Simulation summary

formula & symmetry & functional & bulk modulus [GPa] \\
\hline
tetragonal CALYO (CaYAlO$_4$) & I4mm, No. 107 & DFT-r2SCAN & 180 \\
orthorhombic BaO$_3$ & Aea2, No. 41 & DFT-r2SCAN & 54 \\
tetragonal HgThV$_2$O$_8$ & I$\bar{4}$m2, No. 119 & DFT-r2SCAN & 132 \\
Ag2Pd14Te9 & I4/m & DFT-r2SCAN & 104 \\
cubic ruthenium ditelluride (RuTe$_2$) & Pa$\bar{3}$, No. 205 & DFT-r2SCAN & 120 \\
orthorhombic Y$_3$CBi & Cmmm, No. 65 & DFT-r2SCAN & 71 \\
La2HgC2 & I4/mmm & DFT-PBEsol & 85 \\
cubic Y$_4$Ge$_3$ & I$\bar{4}$3d, No. 220 & DFT-r2SCAN & 71 \\
orthorhombic BaLaGaO$_4$ & P2$_1$2$_1$2$_1$, No. 19 & DFT-r2SCAN & 107 \\
tetragonal CaMg$_8$Pd$_4$ & I4/mmm, No. 139 & DFT-r2SCAN & 69 \\
triclinic Sr$_{12}$Mn$_6$O$_{23}$ & P$\bar{1}$, No. 2 & r2SCAN+U & 126 \\
orthorhombic C$_4$N$_6$ & Cmce, No. 64 & r2SCAN+rVV10 & 12 \\
cubic Ta$_4$Ni$_2$C & Fd$\bar{3}$m, No. 227 & DFT-r2SCAN & 244 \\
monoclinic Li$_4$NiFe$_3$(PO$_4$)$_4$ & Pm, No. 6 & r2SCAN+U & 102 \\
1T-platinum ditelluride & - & DFT-r2SCAN & 41 \\
La2Pt & R-3m & DFT-r2SCAN & 24 \\
C15 CaPt$_2$ & - & DFT-r2SCAN & 148 \\
trigonal ordered ZnTe$_{0.2}$Se$_{0.8}$ & P3m1, No. 156 & r2SCAN+rVV10 & 63 \\
orthorhombic ScCoGe & Pnma, No. 62 & DFT-r2SCAN & 116 \\
monoclinic Na$_6$Ni$_3$MnSb$_2$O$_{12}$ & P2, No. 3 & r2SCAN+U & 114 \\
orthorhombic AsCl$_2$F & Pnma, No. 62 & DFT-r2SCAN & 5 \\
triclinic Li$_7$W$_5$O$_{16}$ & P1, No. 1 & r2SCAN+U+rVV10 & 91 \\
orthorhombic Ti$_3$Nb$_2$B$_6$ & Cmmm, No. 65 & DFT-r2SCAN & 248 \\
cubic Mo$_3$Ru & Pm$\bar{3}$n, No. 223 & DFT-r2SCAN & 285 \\